| formula | case | functional | remark | lowest-formation-energy charge state, EF at VBM of β-Ga2O3 [e] | stable charge state at EF = CBM of β-Ga2O3 [e] |
|---|---|---|---|---|---|
| V_O near the a-Al2O3/β-Ga2O3(-201) interface | depth in a-Al2O3 = 1.4 Å, relative to interface 1 | r2SCAN | one site in one model; shallow levels aren't counted; a lower structure may be missing | 2 | 0.00 |